a-InGaZnO4 obtained at a quenching rate of 3 K ps⁻¹, O atom (bonded to 2 Ga and 2 Zn; 3.01 Å from the defect) at an O vacancy (charge 0; the missing O was bonded to 1 In and 2 Ga; nearest metals Ga at 1.5 Å, Ga at 1.7 Å, In at 2.4 Å, In at 3.2 Å and Ga at 3.6 Å)
functional: r2SCAN
remark: not checked against measurements; a learned potential made the glass; with the core hole its sign may differ
initial-state O 1s core-level binding energy shift relative to the O average in the defect-free film: 0.71 eV
O 1s binding energy shift without final-state effects, relative to the same atom in the absence of the defect: -0.12 eV